First-principles data

## amorphous InGaZnO4 (cooled at 270 K/ps), In atom (bonded to 5 O; 3.71 Å from the defect) at interstitial H (charge +1; as a hydroxyl; nearest metals Ga at 2.5 Å, In at 2.7 Å, Zn at 3.0 Å, In at 3.2 Å and Ga at 3.6 Å)
r2SCAN results
remark: not checked against measurements; a learned potential made the glass; without the cell's charged background, about 0.2 eV higher per unit of positive charge; with the core hole its sign may differ
initial-state contribution to the In 1s binding energy shift from the average over In atoms in the defect-free film: 0.07 eV
initial-state In 1s core-level binding energy shift relative to the same atom in the defect-free structure: -0.12 eV